Computed values

Formula & Space group & Method & Result \\
\hline
Cs3PuS8Tb3 & R-3m & r²SCAN+rVV10 & ΔE_f -2.1 eV per atom \\
BiO6ScSr2 & P21/c & HSE06 & calculated energy band gap 3.7 eV \\
BBr5Sc4 & C2/m & r²SCAN & free-carrier plasma energy without interband screening 1.94 eV; smallest eigenvalue of the unscreened plasma frequency tensor 0.49 eV; energy of the lowest-lying plasmon 1.18 eV; threshold photon energy ħω_ib for interband absorption 0.31 eV; energy width of the transparent range above the plasmon 0.08 eV; solar absorptivity of the opaque material 74 % \\
Al2Cu4MgTi & P4/mmm & r²SCAN & ΔE_f -0.3 eV per atom \\
C12H8CdI2N2 & C2/c & r²SCAN+rVV10 & energy above the ground-state hull 177 meV atom⁻¹; cohesive energy (E_coh) 5.08 eV per atom; calculated density 2.73 g/cm^3; formation enthalpy with spin-orbit coupling -0.079 eV per atom \\
SScTeY & R3m & HSE06 & calculated SOC-corrected band gap 0.00 eV \\
Bi4Pt2Sr & P42/mnm & r²SCAN+rVV10 & 5d orbital population per Pt atom (occupied states) 9.1; normalized first moment of the occupied Pt 5d projected density of states about E_F -3.06 eV; 6s orbital population per Bi atom (occupied states) 1.9; normalized first moment of the occupied Bi 6s projected density of states about E_F -10.82 eV; 6p orbital population per Bi atom (occupied states) 3.3; normalized first moment of the occupied Bi 6p projected density of states about E_F -3.08 eV \\
InO6ScTl2 & R3 & r²SCAN & in-plane electron effective mass m*_ab 0.26 m₀; effective electron mass in the c direction 0.30 m₀ \\
NNi2Zr4 & Fd-3m & r²SCAN & Drude plasma frequency 1.90 eV; square root of the mean-square Fermi velocity 1.92 ×10⁵ m/s; ρ_0λ product 28.2 ×10⁻¹⁶ Ω m² \\
Cs3CrCl7 & P21/c & r²SCAN+U+rVV10 & magnetic moment on the chromium atom 2.25 Bohr magnetons \\
Br4FeRb & P21/m & HSE06 & calculated minimum direct band gap 3.15 eV \\
La4P5Sr & Immm & r²SCAN+rVV10 & ε″ (interband, 0.5 eV) 14; ε″ (interband, 0.75 eV) 4.5; ε″ (interband, 1 eV) 5.0; ε″ (interband, 1.25 eV) 6.5; ε″ (interband, 1.5 eV) 7.1; ε″ (interband, 2 eV) 5.7 \\